tetragonal BeCuS₂ in P4̄m2, tetragonal by LDA => average DOS within approximately ±0.4 eV of the Fermi level 0.480 states/eV per atom
tetragonal Sc₅Bi₄Te in I4/m, tetragonal by GAM => average DOS within approximately ±0.4 eV of the Fermi level 0.389 states/eV per atom
trigonal Pd₂SnSe₃ in P3̄, trigonal by PBEsol => average DOS within approximately ±0.4 eV of the Fermi level 0.484 states/eV per atom
trigonal Cu₂Al₃ in P3̄m1, trigonal, Fe atom occupying a Cu lattice site (Fe_Cu), 1 of 12 replaced by OFR2 => average DOS within approximately ±0.4 eV of the Fermi level 0.265 states/eV per atom
TiSn3S6Te2 in P3m1 by LDA => average DOS within approximately ±0.4 eV of the Fermi level 0.281 states/eV per atom
cubic ZrTiMoIr in F4̄3m, cubic by HSE06 => average DOS within approximately ±0.4 eV of the Fermi level 0.581 states/eV per atom
monoclinic BaPtP₂ in P2/m, monoclinic by vdW-DF2 => average DOS within approximately ±0.4 eV of the Fermi level 0.123 states/eV per atom
Nb₂GaC MAX phase, Fe atom occupying a Ga lattice site (Fe_Ga), dopant: Fe, 25% by WC => average DOS within approximately ±0.4 eV of the Fermi level 0.453 states/eV per atom, spin polarization near the Fermi level -3.83 %, net spin magnetic moment per cell 1.258 μ_B, maximum spin magnetic moment on a single atom 1.581 μ_B